r2SCAN gives TiSn₄Ge₃O₁₂ in P1̄, No. 2 a ρ of 4.96 g/cm^3, an E_hull (compound itself excluded from the hull) of 13 meV/atom and a cohesive energy of 5.05 eV atom⁻¹.

r2SCAN gives Ag3Al2Si2O9 in I41/amd a ρ of 3.40 g/cm^3, a cohesive energy of 5.20 eV atom⁻¹ and a N(EF) of 0.351 per eV per atom.

r2SCAN predicts that LiCo2Ni in Immm has a ρ of 6.64 g/cm^3, an E_hull (compound itself excluded from the hull) of 101 meV/atom, a cohesive energy of 3.84 eV atom⁻¹ and a N(EF) of 0.71 per eV per atom.

r2SCAN gives CaNi₃₅Zn₄₄ in P1̄, No. 2 a ρ of 8.60 g/cm^3, an E_hull (compound itself excluded from the hull) of 55 meV/atom, a cohesive energy of 3.07 eV atom⁻¹ and a N(EF) of 0.35 per eV per atom.

r2SCAN predicts that CsIn3Ga2O8 in R-3m has a ρ of 6.80 g/cm^3 and a cohesive energy of 4.44 eV atom⁻¹.

r2SCAN+U predicts that Sr4Co3IO12 in R-3 has a ρ of 5.70 g/cm^3 and an E_hull (compound itself excluded from the hull) of 64 meV/atom.

r2SCAN predicts that Na₃LiW₂Mo₄Se₈ in P1̄, No. 2 has a ρ of 6.65 g/cm^3 and a cohesive energy of 4.33 eV atom⁻¹.

r2SCAN+rVV10 gives AuGe₁₆F₃₁ in Pm, No. 6 a ρ of 4.30 g/cm^3, an E_hull (compound itself excluded from the hull) of 60 meV/atom and a cohesive energy of 4.10 eV atom⁻¹.

r2SCAN+U gives Ba₅Mo₄O₁₆(AsO₄) in P1̄, No. 2 a ρ of 4.87 g/cm^3 and an E_hull (compound itself excluded from the hull) of 41 meV/atom.

r2SCAN gives Lu4Sc2Hf4C8Bi in P2/m a ρ of 9.79 g/cm^3, an E_hull (compound itself excluded from the hull) of 42 meV/atom, a cohesive energy of 6.78 eV atom⁻¹ and a N(EF) of 0.18 per eV per atom.

r2SCAN gives CoRh₆Pd in Fm3̄m, No. 225 a ρ of 11.86 g/cm^3, a cohesive energy of 5.12 eV atom⁻¹ and a N(EF) of 1.10 per eV per atom.

r2SCAN+rVV10 predicts that CdAl₂SiP₄ in Pmn2₁, No. 31 has a ρ of 3.19 g/cm^3, an E_hull (compound itself excluded from the hull) of 4 meV/atom and a cohesive energy of 3.99 eV atom⁻¹.